Calculated properties

[DFT (LDA)] MgSc4PdCu2 (space group R-3m), (11-20) surface, 9.3 Å film: WF = 3.11 eV
[WC] Cu4Sc3Si2 (space group P-62m), (10-10) slab, t_film = 16.4 Å: WF = 3.14 eV
[HSEsol+SOC] AgPt (space group Pmmn), (0 1 0) slab, t_film = 9.4 Å (remark: doubtful: the cells may differ in a second way, such as a distortion that only some of them made, so their differences needn't come from the stated change): WF = 5.12 eV
[DFT-HSE06] AlMoRh2 (space group P4/mmm), (1 1 0) slab, t_film = 4.0 Å: WF = 4.66 eV
[HISS] Au4CuPd3 (space group C2/m), (0 1 0) slab, t_film = 4.0 Å: WF = 5.14 eV
[DFT-PBEsol] Mg2NiSi (space group P6_3/mmc), (10-10) slab, t_film = 7.1 Å: WF = 3.49 eV
[DFT-HSE06] Ni3Ti5 (space group P4/mmm), (1 1 0) slab, t_film = 4.2 Å: WF = 3.93 eV
[DFT-PBEsol] CrMn2Ni (space group Fm-3m), (110) surface, 6.0 Å film (remark: doubtful): WF = 4.85 eV
[DFT-PBEsol] YRh4Ga2Al (space group R-3m), (10-10) surface, 5.0 Å film: WF = 4.02 eV
[DFT-PBEsol] Ni2P2Sr (space group I4/mmm), (1 0 0) slab, t_film = 3.9 Å: WF = 4.76 eV
[DFT-HSE06] MnFe2Ni (space group P4mm), (110) surface, 3.4 Å film: WF = 4.19 eV
[DFT-PBEsol] Ti4Ir3 (space group P-1), (010) surface, 11.5 Å film: WF = 4.17 eV
[DFT-r2SCAN] CNbV (space group C2/m), (0 1 0) slab, t_film = 7.5 Å: WF = 3.40 eV
[DFT-r2SCAN] HfS2Se2V, neutral v_S (next to 1 Hf and 2 V) in a sheet, calculated in a cell of 36 atoms (remark: doubtful): WF = 5.70 eV
[DFT-r2SCAN] Zr6N5O (space group C2/m), (010) surface, 14.5 Å film: WF = 3.51 eV
[DFT-HSE06] ZrPtGe (space group Pnma), (010) surface, 7.9 Å film: WF = 4.42 eV